When the MnP-type platinum monogermanide (010) surface [Pnma, no. 62] (7.4 Å thick film) is calculated with DFT (PBEsol), the avg. NN distance r_NN is 2.460 angstrom, the extent of the slab's atomic coordinates along the surface normal is 5.728 angstrom and the minimum atomic pair distance r_min is 2.431 angstrom.